DFT results

Crystal; System; Functional; Remark; log10(k_∞/cm³ molecule⁻¹ s⁻¹) at 100 °C; log10(k_∞/cm³ molecule⁻¹ s⁻¹) at 200 °C; log10(k_∞/cm³ molecule⁻¹ s⁻¹) at 300 °C; log10(k_∞/cm³ molecule⁻¹ s⁻¹) at 400 °C
gas-phase protolysis Ni(CH2CHCH2)Cp + CH3OH → Ni(CH2CHCH2)(CH3O) + CpH; -; transition-state theory with Eckart tunneling on r²SCAN-D4//ωB97X-D3(BJ); the same calculation in ωB97M-V missed its lab check on rates; -26.9; -23.0; -20.9; -19.8
gas-phase abstraction Ni(acac)2 + OH → Ni(CH3C(O)CHC(CH2)O)(acac) + H2O; acac: acetylacetonate; transition-state theory with Eckart tunneling on ωB97M-V//ωB97X-D3(BJ); "not checked against measurements; a ground state's spin is unsure"; -13.4; -13.5; -13.4; -13.4